When planar-constrained hexagonal h-GaN with 16.7% of the cations replaced by B (epitaxially strained to the (0001) plane of the wurtzite phase at -3% biaxial strain, single Ga40B8N48 SQS) is calculated with r2SCAN+rVV10 (remark: not checked against measurements), the energy relative to the wurtzite film is 462.8 meV per formula unit. When planar-constrained hexagonal h-Al0.67Sc0.33N with 16.7% of the cations replaced by Ga (epitaxially strained to the (0001) plane of the wurtzite phase at +3% biaxial strain, single Al24Sc16Ga8N48 SQS) is calculated with LDA (remark: not checked against measurements), the energy relative to the wurtzite film is 70.4 meV per formula unit. We ran r2SCAN+rVV10 on planar-constrained hexagonal h-GaN with 16.7% of the cations replaced by Sc (epitaxially strained to the (0001) plane of the wurtzite phase at +2% biaxial strain, single Ga40Sc8N48 SQS) (remark: not checked against measurements) and found that its energy relative to the wurtzite film is 346.0 meV per formula unit. When planar-constrained hexagonal h-Al0.67Sc0.33N with 16.7% of the cations replaced by B (epitaxially strained to the (0001) plane of the wurtzite phase at +1% biaxial strain, single Al24Sc16B8N48 SQS) is calculated with PBEsol (remark: not checked against measurements), the energy relative to the wurtzite film is 161.7 meV per formula unit. We ran HSE06 on r2SCAN+rVV10 geometries on layered hexagonal (held flat) GaN with Gd on 16.7% of the cation sites (clamped to the wurtzite phase's (0001) plane at +3% biaxial strain, one quasi-random Ga40Gd8N48 cell) (remark: not checked against measurements) and found that its energy relative to the wurtzite film is 347.1 meV per formula unit. When planar-constrained hexagonal h-AlN with 8.33% of the cations replaced by Sc (epitaxially strained to the (0001) plane of the wurtzite phase at +3% biaxial strain, single Al44Sc4N48 SQS) is calculated with LDA (remark: not checked against measurements), the energy relative to the wurtzite film is 133.1 meV per formula unit. When planar-constrained hexagonal h-ZnO with 16.7% of the cations replaced by Mg (epitaxially strained to the (0001) plane of the wurtzite phase at -2% biaxial strain, single Zn40Mg8O48 SQS) is calculated with r2SCAN+rVV10 (remark: not checked against measurements), the energy relative to the wurtzite film is 343.1 meV per formula unit. When hexagonal layered GaN with the atomic layers fixed flat (lattice-matched in plane to wurtzite (0001), biaxially strained by +1%) is calculated with r²SCAN (remark: not checked against measurements), the energy relative to the wurtzite film is 530.5 meV per formula unit. When planar-constrained hexagonal h-AlN with 16.7% of the cations replaced by In (epitaxially strained to the (0001) plane of the wurtzite phase at 0% biaxial strain, single Al40In8N48 SQS) is calculated with LDA (remark: not checked against measurements), the energy relative to the wurtzite film is 489.6 meV per formula unit.